Ca₂Ir₄ZnSi₃ in P4̄m2, #115
functional: DFT (r2SCAN)
ε2 at 0.5 eV excluding the intraband (Drude) term: 56
ε2 at 0.75 eV excluding the intraband (Drude) term: 49
ε2 at 1 eV excluding the intraband (Drude) term: 31
ε2 at 1.25 eV excluding the intraband (Drude) term: 31
ε2 at 1.5 eV excluding the intraband (Drude) term: 23
ε2 at 2 eV excluding the intraband (Drude) term: 19

Hf₄Ir₃Cu in Pmm2, #25
functional: DFT (r2SCAN)
bulk resistivity times mean free path along the axis where the product is largest: 22.7 ×10⁻¹⁶ Ω m²

CsLiS in P4/nmm, #129
functional: r²SCAN+rVV10
compression modulus: 26 GPa

Bi₃AlSb₂O₁₁ in Pc, #7
functional: DFT (r2SCAN)
electron DOS effective mass: 3.5 m₀
effective density of states in the conduction band at room temperature: 1.6e+20 cm^-3
energy distance from the lowest conduction band to the next: 0.00 eV
hole effective mass: 6.4 m₀
hole DOS mass mdh: 5.4 m₀
VB effective density of states at room temperature: 3.2e+20 cm^-3

La2RuIr3Sb4 in P-4m2, 121Sb Mössbauer spectrum
functional: DFT (r2SCAN)
mean IS (vs. InSb): 2.28 mm/s

Rh₆Cu₅Sb in Cmmm, #65
functional: DFT (r2SCAN)
Rh 4d electron count per atom (filled states): 8.5
band center ε_4d − EF of occupied Rh states: -2.39 eV
Cu 3d electron count per atom (filled states): 9.7
band center ε_3d − EF of occupied Cu states: -2.56 eV
Sb 5s electron count per atom (filled states): 1.5
band center ε_5s − EF of occupied Sb states: -10.83 eV

AgIr(SO₄)₂ in C2/m, #12
functional: r²SCAN shifted to the HSE06 gap
static index of refraction (electronic only): 1.84
ε∞: 3.40
optical constant n at 589 nm: 1.88
static electronic birefringence: 0.052
optical anisotropy Δn (589 nm): 0.062
νd: 34

ScHfPd₄ in C2/m, #12
functional: DFT (r2SCAN)
bare intraband plasma frequency ħω_p: 4.10 eV
lowest of the three principal unscreened plasma energies: 3.92 eV
energy of the lowest plasmon mode: 10.49 eV
solar energy absorption of an opaque layer: 48 %
T_lum (film thickness 10 nm): 41 %
spectral width of the indefinite-permittivity range: 0.00 eV

KLi₄Ag₃Cl₁₂ in Im3̄, #204
functional: DFT (r2SCAN)
volume per atom: 21.3 Å³/atom

CsKNa₂Li₁₂Si₄O₁₆ in I4/m, #87
functional: DFT (r2SCAN)
average volume of cesium atoms by Bader partitioning: 29.4 Å^3
average volume of potassium atoms by Bader partitioning: 16.4 Å^3
average volume of sodium atoms by Bader partitioning: 8.0 Å^3
average volume of lithium atoms by Bader partitioning: 3.0 Å^3
average volume of silicon atoms by Bader partitioning: 2.8 Å^3
average volume of oxygen atoms by Bader partitioning: 17.2 Å^3

Mg₅PdAg₂ in Pbam, #55
functional: DFT (r2SCAN)
bulk resistivity times mean free path along the axis where the product is largest: 11.6 ×10⁻¹⁶ Ω m²

Y2RuO6 in P21/c
functional: DFT (r2SCAN)
Bader partial charge averaged over Y sites: 2.28 e
Bader partial charge averaged over Ru sites: 2.21 e
Bader partial charge averaged over O sites: -1.13 e